DFT results

| Compound | Space group | System | Theory | Remark | Result |
|---|---|---|---|---|---|
| BaSrHf2O6 | R3, No. 146 | - | MS0 | - | volume 15.4 Å³/atom |
| V$_{2}$Ni$_{4}$AlGa$_{5}$ | I4/mmm, #139 | - | PET-OMat-S (machine-learned potential) | - | transverse speed of sound in a polycrystal 2.702 km/s; elastic Debye temperature 384.9 K |
| CdZn$_{4}$S$_{3}$Se$_{2}$ | R3m, #160 | - | PBEsol | - | bulk modulus 68 GPa |
| Ti$_{2}$Sn$_{3}$S$_{7}$Se$_{3}$ | P3m1, #156 | +0.75% strain applied along the [11$\bar{2}$0] axis | r2SCAN+D3(BJ) | doubtful | energy relative to the unstrained cell 0.482 meV/atom; uniaxial stress, positive in tension 0.912 GPa |
| Ca2ZnPtN | P4/mmm | - | r2SCAN | - | density of states within about 0.2 eV of the Fermi level 0.421 states/eV per atom; shear modulus (Hill average) 41.86 GPa; Young's modulus (Hill average) 107.1 GPa; elastic constant C11 140.6 GPa; elastic constant C12 34.78 GPa; elastic constant C13 52.70 GPa |
| BeMgZn2Te4 | P-42m | - | r2SCAN+D3(BJ)-ATM | - | mean electron effective mass 0.19 m_e |
| Cs$_{2}$Pt$_{3}$Te$_{4}$ | Fmmm, #69 | - | PET-MAD-S 1.6 (machine-learned potential) | - | lowest optical phonon at the zone centre (negative if imaginary) 34.20 cm⁻¹ |
| MoRh$_{3}$Ga$_{2}$ | P4/mmm, #123 | - | mBEEF | - | density of states within about 0.2 eV of the Fermi level 0.446 states/eV per atom |
| BaNiZnAs$_{2}$ | I$\bar{4}$m2, #119 | - | rSCAN | - | density of states within about 0.2 eV of the Fermi level 0.594 states/eV per atom |
| HfCuIn | P6$_{3}$/mmc, #194 | - | r2SCAN | - | calculated band gap 0.00 eV |
| Ca2BiI | R-3m | - | PET-MAD-S 1.6 (machine-learned potential) | - | elastic constant C44 15.86 GPa; Poisson's ratio (Hill average) 0.249; longitudinal speed of sound in a polycrystal 3.053 km/s; transverse speed of sound in a polycrystal 1.764 km/s; elastic Debye temperature 177.3 K |
| orthorhombic NiGe | Pnma | +1.6% biaxial strain in the (010) plane | PBEsol | - | density of states within about 0.2 eV of the Fermi level 0.319 states/eV per atom; energy relative to the unstrained cell 2.274 meV/atom; mean in-plane stress, positive in tension 1.817 GPa |
| PtAuIn$_{2}$ | P$\bar{3}$m1, #164 | - | r2SCAN | - | calculated band gap 0.00 eV |
| Au$_{2}$ZnSiS$_{4}$ | Pmn2$_{1}$, #31 | - | DD-PBE0+SOC | - | calculated band gap 2.39 eV |
| InGaGe2O7 | Imma | - | LDA | - | formation energy -1.91 eV/atom |
| SiGe$_{3}$C$_{4}$ | P$\bar{4}$3m, #215 | - | AM05 | - | energy of mixing from SiC and GeC in the F-43m structure 5.359 meV/atom |
| KCe$_{2}$FeO$_{6}$ | R$\bar{3}$, #148 | - | PBEsol | - | formation energy -2.44 eV/atom |
| RbGeSbBr$_{6}$ | P312, #149 | - | r2SCAN+D3(BJ)-ATM | - | mean electronic relative permittivity 3.803; long-wavelength refractive index (mean over directions) 1.950 |
| Sr$_{4}$O$_{3}$ | P$\bar{4}$3m, #215 | - | PBEsol | doubtful: two programs disagree under PBEsol | formation energy -2.24 eV/atom |
| Ba2Sr2AsBiO | Imm2 | - | r2SCAN+D3(BJ)-ATM | - | hole mass (harmonic mean over directions) 0.312 m_e; energy of mixing from Sr4AsBiO and Ba4AsBiO in the I4mm structure 13.54 meV/atom |
| K$_{6}$Au$_{2}$SeS$_{3}$ | R3, #146 | - | r2SCAN | - | formation energy -1.14 eV/atom |
| Sc$_{3}$In$_{2}$N$_{5}$ | R$\bar{3}$m, #166 | - | optB88-vdW | doubtful: it includes the strain energy of another functional's geometry | formation energy -1.21 eV/atom |
| LuGa$_{4}$N$_{5}$ | I4/m, #87 | - | PET-OMAD-S+D3(BJ) (machine-learned potential) | - | bulk modulus 223 GPa |
| Sc$_{2}$RuIn | P4/mmm, #123 | at a pressure of 1.5 GPa | PBEsol | without LO-TO splitting | highest zone-center phonon frequency 301 cm-1 |